Calculated properties

Calculations on CsTbCdCl6 (P312) with r2SCAN+rVV10 shifted to the HSE06 gap yield a refractive index in the long-wavelength limit of 1.65, a high-frequency dielectric constant of 2.73, a refractive index at 589 nm of 1.68, a Δn (long-wavelength limit) of 0.007, a birefringence (λ = 589 nm) of 0.008 and an Abbe number V_d of 40.

With r2SCAN+rVV10 shifted to the HSE06 gap, we obtain for ZnIn2Te2S2 (C2) a refractive index in the long-wavelength limit of 2.69, a high-frequency dielectric constant of 7.22, a refractive index at 589 nm of 3.09, a Δn (long-wavelength limit) of 0.186, a birefringence (λ = 589 nm) of 0.220 and a direct absorption onset at α = 1 μm⁻¹ of 1.88 eV.

With r2SCAN shifted to the HSE06 gap, we obtain for Ba₂Ru₇O₁₈ (P-1) a refractive index in the long-wavelength limit of 3.69, a high-frequency dielectric constant of 13.6, a refractive index at 589 nm of 3.68, a Δn (long-wavelength limit) of 0.333, a birefringence (λ = 589 nm) of 1.122 and a direct absorption onset at α = 1 μm⁻¹ of 1.19 eV.

With r2SCAN shifted to the HSE06 gap + SOC, we obtain for NaLi4I5 (I4/mmm) a refractive index in the long-wavelength limit of 1.98, a high-frequency dielectric constant of 3.92, a refractive index at 589 nm of 2.04, a Δn (long-wavelength limit) of 0.001, a birefringence (λ = 589 nm) of 0.001 and an Abbe number V_d of 24.